Simulation summary

At the r2SCAN meta-GGA level, Bi2Sr2O2Se3(010) [C2/m, #12] (6.1 Å film) shows a mean distance to the nearest neighbour of 2.410 Å, a distance between the film's outermost nuclei of 4.637 Å and a shortest distance between two atoms of 2.032 Å.